compound; space group; method; ΔEf [eV/atom]
ScInSSe; R3m, No. 160; DFT-PBEsol; -1.3
HgCdZn6Se8 (mercury cadmium zinc selenide); P-42m, No. 111; DFT-HSE06; -0.8
Ba2CuN2; I4/mmm; DFT-r2SCAN; -0.5
Cu3AsSeS3; R3m, No. 160; r2SCAN+D4; -0.3
Ca-Au-Ag compound CaAuAg3; I4mm, No. 107; DFT-HSE06; -0.2
Sc-Mg-Au compound ScMgAu2; P4/mmm, No. 123; DFT-PBEsol; -0.7
BaSrHf3O8 (barium strontium hafnium oxide); Cm, No. 8; r2SCAN+D3(BJ); -3.6
MnFe2CuN (manganese iron copper nitride); P4/mmm, No. 123; DFT-PBEsol; -0.1